C13H18N2OS (space group Cc) was studied in r2SCAN+rVV10, where its computed smallest direct gap equals 3.40 eV. Within HSE06, C10H8N4O2 (space group P-1) is found to have a computed smallest direct gap of 2.92 eV and a computed band-gap energy (incl. SOC) of 2.92 eV. Tl2Mg2US6 (space group C2/m) was studied in r2SCAN+rVV10, where its computed smallest direct gap equals 1.11 eV and its computed band-gap energy (incl. SOC) equals 0.94 eV. Within HSE06, Cs2TaBr4F2 (space group C2/m) is found to have a computed smallest direct gap of 2.55 eV. NiTaO4 (space group P2/c) was studied in r2SCAN+U, where its computed smallest direct gap equals 0.54 eV and its computed band-gap energy (incl. SOC) equals 0.22 eV. RaCoIO6 (space group P312) was studied in HSE06, where its computed smallest direct gap equals 4.18 eV, its computed band-gap energy (incl. SOC) equals 3.92 eV and its computed minimum direct band gap with spin-orbit coupling equals 4.12 eV. YBi2IrO8 (space group Cmmm) was studied in HSE06, where its computed smallest direct gap equals 0.64 eV. Within HSE06, BS2 (space group P21/c) is found to have a computed smallest direct gap of 3.41 eV and a computed band-gap energy (incl. SOC) of 3.26 eV.